{"formula": "intermetallic Ba5LaBi3 (010) surface", "sg": "Fmmm, orthorhombic", "xc": "PBE", "surface energy [J/m2]": 0.33}